First-principles data

TaNi15Zn4 intermetallic [No. 123] | DFT (r2SCAN) | formation energy from the elements: -0.17 eV/atom
Ni3VS4 [P-43m] | DFT (r2SCAN) | d_NN(V–S): 2.19 Å | d_NN(Ni–S): 2.25 Å